Simulation summary

Crystal  Space group  Case  Functional  Remark  Result
SnHgNAs  #156  -  PET-OMAD-S (machine-learned potential)  -  second-order elastic constant C44 17.08 GPa; Poisson's ratio from the Hill-averaged bulk and shear moduli 0.323; polycrystalline longitudinal elastic wave velocity vl 3.645 km s⁻¹; aggregate shear-wave velocity VS 1.866 km s⁻¹; Debye temperature from elastic constants 221.7 K
Sr2HfTiO6  C2/m  -  DFT (PBEsol)  -  V/N 13 A^3/atom
SrCaSb4O12  P-31m  -  DFT (PBEsol)  -  formation energy -2.0 eV/atom
Cr₃TaSi₄  #146  under uniaxial strain of +3% in the [0001] direction  DFT (PBEsol)  -  mean density of states in a window of roughly ±0.2 eV centred on EF 0.909 states/eV per atom; strain energy 10.23 meV atom⁻¹; σ_uniaxial (tensile > 0) 8.516 GPa
Zn3SSe2  I-4m2  -  MACE-MPA-0 (machine-learned potential)  -  frequency of the lowest Γ-point optical mode (negative values denote imaginary frequencies) 64.99 1/cm
La2MnCoSi2  P-4m2  -  DFT-LDA  -  mean density of states in a window of roughly ±0.2 eV centred on EF 0.987 states/eV per atom; largest local spin magnetic moment μ_spin 0.000 μ_B
hexagonal-diamond Ge  #194  under biaxial strain of -2.4% in the (10-10) plane, other dimensions fixed  PBE0  doubtful: the step to a band edge, which was taken from another method's bands, may not hold here  calculated band gap 0.0 eV
GaSe  -  two-dimensional structure  HSE06@PBE  -  calculated smallest valence-to-conduction band gap at the same k-point 2.700 eV
Al₅NP₄  #44  under uniaxial strain of -0.8% in the [010] direction  DFT (PBE)  -  d_max from N to its first coordination shell 2.117 angstrom; strain averaged over the two transverse directions 0.227 %
Fe2PCl  -  sheet  DFT (PBEsol)  -  mean density of states in a window of roughly ±0.2 eV centred on EF 0.761 states/eV per atom; spin polarisation of the electronic states near the Fermi level -10.87 %; largest local spin magnetic moment μ_spin 2.055 μ_B
PbSe  -  sheet, +4.8% biaxial strain in its plane  LAK  -  electron affinity (EA) 3.0 eV
WHfN₂  #187  under uniaxial strain of -3% in the [1-100] direction  r2SCAN meta-GGA  -  lattice parameter a 3.090 angstrom; cell length c 10.34 angstrom; density 14.85 g/cm3; mean nearest-neighbour distance 2.178 angstrom; smallest first-neighbour distance of tungsten 2.151 angstrom; d_max from W to its first coordination shell 2.254 angstrom
GaIn₂As₂Sb  #8  under biaxial strain of +1.6% in the (100) plane, other dimensions fixed  r2SCAN meta-GGA  -  strain energy 5.721 meV atom⁻¹; average in-plane normal stress (+ tensile, − compressive) 1.975 GPa
Zn₂CdO₃  #156  -  DFT (PBE)  -  V/N 14 A^3/atom
B₂NSb  #156  -  DFT (PBEsol)  -  mean density of states in a window of roughly ±0.2 eV centred on EF 0.249 states/eV per atom; average vF 4.383 10⁵ m/s
CsCl-type RuSc  -  at 4 gigapascals  DFT (PBE)  -  mean density of states in a window of roughly ±0.2 eV centred on EF 0.893 states/eV per atom; average vF 5.323 10⁵ m/s